Calculations on the gas-phase reaction Hf(N(CH3)2)3Cp + SiH3NHSiH3 → Hf(N(SiH3)2)(N(CH3)2)2Cp + HN(CH3)2 (second reactant: a molecular model of an imide bridge; surface modeled: silicon nitride) with PW6B95-D3(BJ)//ωB97X-D3(BJ) (remark: not checked against measurements) yield a molar reaction enthalpy Δ$_{r}$H at T = 298 K of -42.9 kJ mol⁻¹. With RPBE//r²SCAN+rVV10, we obtain for the reaction N(surface) + 3 HF(g) → 3 F(surface) + NH3(g) on initially bare AlN(10-10), after replacing 6.5 N per nm² by 3 F each (0.93 nm² cell) (remark: not checked against measurements; a rebuilt layer, which a real surface needn't reach) an average reaction energy from zero to this coverage of -4.29 eV and a mean energy change of the reaction on going from 4.3 nm⁻² to this coverage of -3.20 eV. With rev-vdW-DF2//PBE0-D3(BJ), we obtain for the gas-phase reaction ZnF2 → ZnF + F an enthalpy change for the reaction at 298 K of 510.1 kJ mol⁻¹. Calculations on Mg in place of Ti at the head-to-tail 90° domain wall on (101) in tetragonal PbTiO3 (charge -2, defect at (0.5, 0.5, 0.5) of the non-polar parent's cell, one defect per 89 Å² of wall) with r²SCAN on r²SCAN+rVV10 geometries (remark: not checked against measurements; the periodic cell distorts the wall's potential step; uncorrected for its images' field, which can attract the wall; a lower bound) yield a maximum cumulative energy rise as the domain wall passes the defect, easier direction of 0.202 eV and a highest overall energy barrier for domain-wall motion past the defect in the harder direction of 0.203 eV. With DFT (r2SCAN), we obtain for B in an interstitial site of the (101) symmetric tilt grain boundary about [010] in θ-CuAl$_{2}$ (most stable interstitial site, one solute atom per 0.92 nm²) (remark: not checked against measurements; a lower structure of the clean boundary exists) a segregation energy from the CuAl$_{2}$ lattice interior, interstitial reference site (negative = stable segregation) of -0.39 eV. Calculations on an O atom (bonded to 2 In, 1 Ga and 1 Zn; 3.91 Å from the defect) at an O vacancy (charge +2; the missing O was bonded to 1 In and 2 Ga; nearest metals Ga at 1.9 Å, Ga at 2.2 Å, In at 2.3 Å, Zn at 2.8 Å and Zn at 2.9 Å) in amorphous InGaZnO$_{4}$ (a-InGaZnO$_{4}$) with HSE06 on r²SCAN geometries (remark: such values missed their lab check; a learned potential made the glass) yield an electric quadrupole coupling constant C_Q of the O-17 nucleus of 5.14 MHz. With r²SCAN-D4//ωB97X-D3(BJ), we obtain for an intermediate of the gas-phase ligand exchange GaF3 + Al(CH3)2Cl → GaClF2 + Al(CH3)2F (singlet, with both the old and the new bonds) (remark: not checked against measurements) an enthalpy relative to the separated reactants at 298 K of -193.9 kJ mol⁻¹. Calculations on gaseous GeF4(thf) (name: tetrafluoro(tetrahydrofuran)germanium) with ωB97M-V//ωB97X-D3(BJ) yield an oxygen 2p content of the orbital vacated by vertical electron removal of 59 %, a hydrogen 1s content of the orbital vacated by vertical electron removal of 21 %, a carbon 2p content of the orbital vacated by vertical electron removal of 14 % and a √⟨r²⟩ of the orbital emptied upon vertical ionization of 1.6 Å. Calculations on the reaction Ir(CH2CHCH2)(CO)3* → Ir(CO)3* + CH2CHCH2* on Ir(111) with rev-vdW-DF2 (remark: it probably has a faster way to split) yield a length of the breaking Ir-C bond in the transition state of 2.45 Å, a transition-state imaginary-mode wavenumber with immobile slab atoms, sign dropped of 137 cm-1, a Q$_{ads}$^TS (Bader, net) of -0.67 e and a ΔE$_{ZPE}$‡ for the forward reaction of -0.08 eV. With RPBE, we obtain for ordered As-for-Si substitution (1 per 16 Si sites) in Si (silicon) (space group Fd$\bar{3}$m) (neutral Si15As cell of symmetry F-43m, in shear on (111) along [11-2], other stresses relaxed) a τ$_{true}$ at shear strain γ = 21% of 5.98 GPa, a τ$_{true}$ at shear strain γ = 24.5% of 6.61 GPa, a τ$_{true}$ at shear strain γ = 28% of 6.93 GPa, a τ$_{true}$ at shear strain γ = 31.5% of 7.07 GPa, a τ$_{true}$ at shear strain γ = 35% of 7.09 GPa and a τ$_{true}$ at shear strain γ = 38.5% of 6.96 GPa. Calculations on oxygen vacancy near the a-SiO$_{2}$/a-InGaZnO$_{4}$ interface (5.9 Å into the amorphous SiO2 from interface 2, total charge 0, reaction: Si-Si + HF → Si-F + H-Si) with hybrid DFT (HSE06) (remark: one path at one site in one model; the reactants have a lower arrangement; not checked against measurements) yield a forward activation energy of 1.67 eV and a reaction energy of -0.33 eV. With PW6B95-D3(BJ)//ωB97X-D3(BJ), we obtain for the gas-phase protolysis MnCp2 + N2H4 → Mn(NH2NH)Cp + CpH (remark: the same calculation in ωB97M-V missed its lab check on transition metals' reaction enthalpies; a ground state's spin is unsure) a molar reaction enthalpy Δ$_{r}$H at T = 298 K of 86.2 kJ mol⁻¹. With r²SCAN+rVV10, we obtain for a T-phase (P42/nmc) Hf$_{0.5}$Zr$_{0.5}$O$_{2}$ (101) film with 5 layers of metal ions and vacuum on both sides (indexed on a 3.6 × 3.6 × 5.2 Å cell, Hf and Zr in alternate planes, with 4 H2O taken up on each face per 45 Å² cell) (remark: not checked against measurements; it may have no barrier to the lower form; sensitive to the arrangement of H; only metastable; the k-mesh can miss a band edge) a bulk-referenced EA on the higher-vacuum-level side of the slab of 0.97 eV and a bulk-based EA of the surface with the lower E$_{vac}$ of 0.95 eV. Calculations on Ti(HCl)CpNCl adsorbed on N/Ti-terminated TiN(100) with rev-vdW-DF2 (remark: some starts fell apart, so it may be short-lived) yield a chlorine–hydrogen bond length in the adsorbate of 1.34 Å and a titanium–nitrogen bond length in the adsorbate of 1.74 Å. Calculations on the decomposition of surface-bound CH$_{3}$NC(CH$_{3}$)NCH to surface-bound CH$_{3}$NC(CH$_{3}$)NC and hydrogen adatom on Ru(0001) with rev-vdW-DF2 (remark: not checked against measurements) yield a ΔE of reaction with adsorbates at infinite separation of -0.12 eV. Calculations on hafnium replacing silicon in 3C-silicon carbide (neutral, 1e20 defects/cm³) with r²SCAN + T-matrix and Boltzmann transport (remark: this method missed its lab check) yield a k$_{L}$ (T = 200 K) of 204 W m-1 K-1, a k$_{L}$ (T = 400 K) of 144 W m-1 K-1 and a k$_{L}$ (T = 600 K) of 109 W m-1 K-1.